First-principles data

When Pd6Ag2P (No. 225) is calculated with linear response in r2SCAN, the electron-phonon coupling constant λ is 0.25.

We ran DFT-r2SCAN on Zr10C9 (No. 15) and found that its avg. imaginary dielectric constant from band-to-band transitions (800–2500 nm) is 25.0, its average 700–1350 nm optical absorption per particle volume for a small spherical nanoparticle in water is 6.3 μm² per μm³ and its average 400–700 nm optical absorption per particle volume for a small spherical nanoparticle in water is 15.2 μm² per μm³.

We ran Boltzmann equation in the hybrid HSE06 on PdCrF6 (P-1) and found that its proportion of lattice thermal conductivity due to interband phonon tunnelling at 300 K (Boltzmann transport, HSE06) is 3.54 % and its mean fractional phonon linewidth ⟨Γ/ω⟩ at T = 300 K from HSE06 is 2.4 %.

When a (111) slab of gamma′-TiCo3 is calculated with DFT-r2SCAN, the E_vac − E_F is 4.93 eV.

We ran DFT-r2SCAN on YNb3O9 (No. 26) and found that its volume is 13.2 Å3/atom.

We ran phonons at Γ and the response to a field (r2SCAN+rVV10) on chalcopyrite AIS (No. 122) and found that its DC dielectric constant specified in the AMSET settings is 9.5 and its effective phonon energy for polar optical scattering is 35 meV.

Experiment gives GeTe (amorphous) an optical gap of 0.7 eV (298 K, Tauc gap). We ran DFT-HSE06 on cubic germanium monotelluride and found that its calculated energy band gap is 0.49 eV.

When Sc3NiSi3 (No. 12) is calculated with r2SCAN, at 300 K with vibrations, the r2SCAN volume at 300 K including vibrational effects is 16.85 Å3/atom.